Computed values

r2SCAN+rVV10 shifted to the HSE06 gap gives C<sub>16</sub>H<sub>22</sub>CuN<sub>4</sub>O<sub>10</sub> (P-1) a refractive index at 589 nm (at 40° from a) of 1.51, a refractive index at 589 nm (at 8° from c) of 1.76 and a refractive index at 589 nm (at 17° from b) of 1.89. r2SCAN+U+rVV10 shifted to the HSE06 gap predicts that MnH2I5 (P1) has a refractive index at 589 nm (at 39° from b) of 1.43, a refractive index at 589 nm (at 54° from c) of 1.98 and a refractive index at 589 nm (at 31° from a) of 2.38.